With HSE06, we obtain for Li2ThTeO6 in P21 a computed minimum vertical gap between the valence and conduction bands of 5.20 eV.